* Sc on Mo's site in free-standing monolayer 2H-MoSe2: rev-vdW-DF2 (remark: not checked against measurements) formation energy when neutral (from hcp Sc and bcc Mo) 0.05 eV
* Ti atom at an interstitial site inside a suspended 2H-MoS2 monolayer: HSE06 hybrid DFT (remark: the same atoms are lower as another defect; not checked against measurements) formation energy when neutral (from hcp Ti) 3.43 eV
* W vacancy in free-standing monolayer 2H-WS2 under 4% biaxial tensile strain: rev-vdW-DF2 (remark: not checked against measurements) formation energy when neutral (from bcc W) 5.74 eV, formation energy when neutral (W-rich) 5.74 eV, formation energy when neutral (S-rich) 3.39 eV
* Ru_Hf defect in a free-standing 1T-HfS2 monolayer: HSE06 hybrid DFT (remark: a hybrid suits the metal reservoir poorly; a lower bound, as the guest's own compounds aren't counted; not checked against measurements) formation energy when neutral (Hf-rich, with Ru from hcp Ru) 4.97 eV, formation energy when neutral (S-rich, with Ru from hcp Ru) -0.34 eV
* Re on W's site in free-standing monolayer WSe2 (2H) under 2% biaxial tension: r2SCAN+rVV10 (remark: a lower bound, as the guest's own compounds aren't counted; not checked against measurements) formation energy when neutral (W-rich, with Re from hcp Re) 1.48 eV, formation energy when neutral (Se-rich, with Re from hcp Re) -0.10 eV
* InSe (monolayer, freestanding) with NH in place of one selenium atom: HSE06 hybrid DFT (remark: a lower bound, as the guest's own compounds aren't counted; not checked against measurements) formation energy when neutral (In-rich, with N from N2 gas and H from H2 gas) -0.29 eV, formation energy when neutral (Se-rich, with N from N2 gas and H from H2 gas) 1.00 eV
* Ge on B's site beside a vacancy of N in free-standing monolayer h-BN: rev-vdW-DF2 (remark: a lower bound, as the guest's own compounds aren't counted; not checked against measurements) formation energy when neutral (B-rich, with Ge from diamond-structure Ge) 5.42 eV, formation energy when neutral (N-rich, with Ge from diamond-structure Ge) 5.42 eV
* Zn on Mo's site in free-standing monolayer 2H-MoTe2: HSE06 hybrid DFT (remark: a lower bound, as the guest's own compounds aren't counted; not checked against measurements) formation energy when neutral (Mo-rich, with Zn from hcp Zn) 3.34 eV, formation energy when neutral (Te-rich, with Zn from hcp Zn) 2.34 eV